Computed values

According to r²SCAN+rVV10, the (110) surface of Al7Sb9 [F-43m] has a WF of 4.32 eV.
According to GGA-PBEsol, a (100)-oriented surface of NaPbPt$_{6}$O$_{8}$ [Pm$\bar{3}$] has a WF of 4.61 eV.
According to r²SCAN, a (001)-oriented surface of Zr$_{8}$Re [C2/m] has a WF of 3.11 eV.
According to r²SCAN, the (230) surface of Y3NiRh2 [Pnma] (no spin) has a WF of 3.48 eV.
At the r²SCAN level, a (111)-oriented surface of FeAl$_{2}$Si [P4$_{2}$/mnm] shows a WF of 4.33 eV.
According to r²SCAN+rVV10, the (0001) surface of SnSb2 [P-3m1] has a WF of 4.92 eV.
At the r²SCAN+rVV10 level, a (21$\bar{3}$0)-oriented surface of RaZrSe$_{3}$ [P6$_{3}$/mmc] shows a WF of 5.02 eV.
As measured, ZrSi2 (Cmcm) has a work function of 3.8 eV (298 K). At the r²SCAN level, a (111)-oriented surface of zirconium disilicide (ZrSi$_{2}$) [P4$_{2}$/nmc] shows a WF of 4.06 eV.
According to r²SCAN, a (110)-oriented surface of NbRhGe [F$\bar{4}$3m] has a WF of 4.22 eV.
At the r²SCAN level, a (141)-oriented surface of Sc$_{2}$NbC$_{3}$ [Immm] shows a WF of 3.40 eV.
At the r²SCAN level, a (21$\bar{3}$0)-oriented surface of Ta$_{5}$Ga$_{3}$C [P6$_{3}$/mcm] shows a WF of 4.71 eV.
According to r²SCAN, the (10-14) surface of AlTiN2 [R-3m] has a WF of 2.68 eV.
According to r²SCAN, a (110)-oriented surface of TaZn$_{3}$ [Pm$\bar{3}$m] has a WF of 4.19 eV.
According to r²SCAN+rVV10, a (30$\bar{3}$2)-oriented surface of MgAuGa [P$\bar{6}$2m] has a WF of 4.01 eV.
According to r²SCAN+rVV10, a (010)-oriented surface of Sc$_{3}$Ir [Cmcm] has a WF of 3.48 eV.
At the r²SCAN level, the (011) surface of SrWO2N [Pmma] shows a WF of 3.56 eV.
At the r²SCAN level, a (012)-oriented surface of Ca$_{2}$Au$_{5}$Zn$_{5}$ [Pmmm] shows a WF of 3.49 eV.
At the r²SCAN level, a (100)-oriented surface of Sr$_{2}$Rh [I4/m] shows a WF of 2.40 eV.
At the r²SCAN level, the (0001) surface of LiMg2Nb3B12 [P6/mmm] shows a WF of 3.20 eV.
According to r²SCAN, a (201)-oriented surface of Na$_{4}$Au$_{2}$O [P4/nmm] has a WF of 2.63 eV.
According to GGA-PBEsol, the (211) surface of W2ReTc [Fm-3m] has a WF of 4.56 eV.
According to r²SCAN, a (10$\bar{1}$3)-oriented surface of Hf$_{3}$MoAl$_{2}$ [P$\bar{3}$m1] has a WF of 3.76 eV.
According to r²SCAN+rVV10, a (10$\bar{1}$7)-oriented surface of Y$_{2}$N [R$\bar{3}$m] has a WF of 2.95 eV.
According to r²SCAN, a (120)-oriented surface of Mg$_{5}$In$_{6}$ [C2/m] has a WF of 3.84 eV.
According to r²SCAN, a (20$\bar{2}$1)-oriented surface of BaPd$_{5}$ [P6/mmm] has a WF of 3.72 eV.
According to r²SCAN, a (201)-oriented surface of Sc$_{4}$Sb$_{3}$Se [Cmmm] has a WF of 3.83 eV.
According to r²SCAN, a (110)-oriented surface of ScZrPd$_{6}$ [Fm$\bar{3}$m] has a WF of 4.14 eV.
According to r²SCAN, a (201)-oriented surface of Sc$_{3}$Se$_{4}$ [Cmmm] has a WF of 3.82 eV.
According to r²SCAN+rVV10, the (110) surface of Sc2TcNi [Fm-3m] (no spin) has a WF of 4.07 eV.
According to r²SCAN, a (102)-oriented surface of ThCr2Si2-type BaPd$_{2}$As$_{2}$ has a WF of 3.83 eV.
According to r²SCAN, a (111)-oriented surface of alpha-Rh$_{2}$As has a WF of 4.69 eV.
At the r²SCAN level, a (100)-oriented surface of orthorhombic perovskite SrNbO$_{3}$ shows a WF of 2.76 eV.